Relaxed structures from a DFT study of the reaction Si3H8* → SiH3SiH2* + SiH3* on Si-terminated C54-TiSi2(111) precovered with 3.9 (Cp) per nm²

They can include metastable forms and reference structures, such as a clean host or a free molecule. Learned potentials proposed many of the starting structures, and made any amorphous part.

A slab (C35H35Si64Ti32), relaxed in rev-vdW-DF2 with the first 40 atoms held:
166
Lattice="13.9682 0 0 -5.9337 13.0041 0 0 0 27.5" pbc="T T F"
Si 10.981 0.555 6
Si 1.509 2.181 6
Si 6.006 3.806 6
Si 10.502 5.432 6
Si 1.03 7.057 6
Si 5.526 8.683 6
Si -3.946 10.308 6
Si 0.551 11.934 6
Si 8.08 1.548 6.934
Si -1.392 3.174 6.934
Si 3.104 4.799 6.934
Si 7.601 6.425 6.934
Si -1.871 8.05 6.934
Si 2.625 9.676 6.934
Si 7.122 11.301 6.934
Si -2.35 12.927 6.934
Ti 13.449 0.798 7.256
Ti 3.977 2.423 7.256
Ti 8.473 4.049 7.256
Ti -0.999 5.674 7.256
Ti 3.498 7.3 7.256
Ti 7.994 8.925 7.256
Ti -1.478 10.551 7.256
Ti 3.019 12.176 7.256
Ti 6.051 0.165 8.19
Ti 10.548 1.791 8.19
Ti 1.076 3.416 8.19
Ti 5.572 5.042 8.19
Ti 10.068 6.667 8.19
Ti 0.597 8.293 8.19
Ti 5.093 9.918 8.19
Ti -4.379 11.544 8.19
Si 1.948 1.04 8.512
Si 6.445 2.666 8.512
Si 10.941 4.291 8.512
Si 1.469 5.917 8.512
Si 5.965 7.542 8.512
Si -3.506 9.168 8.512
Si 0.99 10.793 8.512
Si 5.486 12.419 8.512
Si 13.003 2.085 9.45
Si 3.509 3.724 9.432
Si 3.019 8.593 9.441
Si 8.513 0.455 9.453
Si 8.014 5.341 9.452
Si -1.461 6.961 9.467
Si 7.554 10.214 9.46
Si -1.934 11.848 9.47
Si 8.841 2.908 9.717
Si -0.633 4.54 9.716
Si 3.848 6.194 9.723
Si 8.361 7.804 9.736
Si 3.393 11.055 9.725
Si 7.874 12.669 9.723
Si 4.329 1.326 9.771
Si -1.119 9.431 9.752
Si 5.415 8.777 10.479
Si 0.503 12.034 10.469
Si 10.925 0.66 10.561
Si 1.455 2.267 10.591
Si 5.943 3.893 10.572
Si 10.434 5.557 10.573
Si 0.958 7.16 10.594
Si -4.005 10.405 10.567
Ti 11.317 3.162 11.137
Ti 1.831 4.758 11.12
Ti 1.368 9.654 11.109
Ti 5.859 11.254 11.128
Ti 6.837 1.516 11.178
Ti 6.348 6.378 11.166
Ti -3.09 8.032 11.181
Ti -3.624 12.884 11.167
Ti 8.395 4.142 11.844
Ti 13.394 0.903 11.882
Ti -1.122 5.751 11.885
Ti 2.985 12.312 11.874
Ti 3.868 2.51 12.007
Ti 3.37 7.411 11.974
Ti 7.986 8.991 11.975
Ti -1.533 10.597 11.97
Si 4.287 5.011 12.109
Si 9.229 1.822 12.243
Si -0.239 3.401 12.171
Si 8.874 6.598 12.211
Si 8.28 11.542 12.247
Si 3.714 9.973 12.293
Si 4.617 0.159 12.439
Si -0.601 8.248 12.511
Si 5.622 8.632 12.774
Si 0.674 11.91 12.788
Si 11.117 0.429 12.929
Si 6.133 3.884 13.122
Si 10.614 5.071 13.116
Si 1.129 6.569 13.062
Si -3.864 10.238 13.075
Si 1.549 2.162 13.198
H 4.047 6.688 13.944
H -1.453 10.206 14.026
H 4.159 2.049 14.235
C -0.852 9.251 14.231
C 4.531 0.991 14.271
H 2.195 4.869 14.421
H 6.756 1.347 14.612
C 3.175 6.855 14.607
H 7.549 6.163 14.744
H 1.146 10.247 14.726
C 2.059 5.901 14.77
H 9.257 7.786 14.85
H -2.589 7.914 14.833
H -3.35 12.967 14.811
C 5.86 0.796 14.889
H 0.522 3.389 14.924
C 8.844 8.789 14.91
C 3.651 0.054 15
C 1.139 2.492 15.138
H 9.336 2.845 15.113
H 7.466 3.499 15.147
C 6.567 4.133 15.072
C 10.551 4.781 15.085
C -1.685 8.429 15.149
H 6.694 8.389 15.146
C 7.501 9.113 15.076
C 0.303 9.652 15.074
C -4.33 10.023 15.05
H 13.404 0.993 15.302
C 6.83 5.576 15.311
C 10.239 3.369 15.417
H 9.763 5.495 15.386
C 7.397 10.52 15.352
C 8.662 11.058 15.37
H 6.464 11.066 15.494
H -3.371 9.988 15.577
H -5.06 12.097 15.556
C -2.096 5.013 15.729
H -1.561 5.958 15.697
C 3.221 7.66 15.73
C 0.33 1.415 15.759
C -0.173 12.821 15.847
H 3.911 8.488 15.893
C -1.536 12.359 15.911
H 2.972 3.525 16.007
C 2.205 2.765 16.125
C 11.272 2.84 16.134
C 5.526 3.789 16.072
C 1.532 6.152 16.093
H 5.142 2.786 16.233
C -1.688 3.861 16.334
C 6.005 6.016 16.304
C 0.106 9.197 16.34
C -1.107 8.408 16.383
H 0.651 12.431 16.442
H 11.332 1.819 16.51
H 0.714 5.602 16.553
H -1.898 11.572 16.572
H 5.962 7.027 16.706
C 2.237 7.197 16.656
C 5.194 4.91 16.772
H -0.761 3.711 16.887
C 0.883 1.092 16.964
C 2.046 1.93 17.191
H 0.757 9.386 17.191
H -1.478 7.868 17.255
H 4.445 4.977 17.56
H 0.522 0.326 17.651
H 2.076 7.604 17.653
H 2.687 1.884 18.071
